DFT results

r2SCAN+rVV10 run on bare Ru(0001), O atom (bonded to 3 Ru of the surface) of reacted N2O (split into N2 (on Ru) and O (on Ru)), coverage 0.99 per nm² (remark: other products may be lower) finished: shortest O–Ru bond length to the surface = 1.98 Å, length of the longest bond from oxygen to surface ruthenium = 1.99 Å, Δz above the uppermost heavy atom of the adsorbate-free surface = 1.2 Å